Calculated properties

| Compound | Symmetry | Case | Functional | Remark | ⁹¹Zr quadrupole coupling constant C_Q [MHz] |
|---|---|---|---|---|---|
| monoclinic ZrO2 | P21/c | Hf on Zr's site next to Ti on Zr's site, charge -1, spin 1/2, about C1 symmetry, nucleus: Zr with 7 O at 2.06 to 2.29 Å, 3.43 Å from the atom with the most spin | PBEsol on HSE06 geometries | not checked against measurements | -19.2 |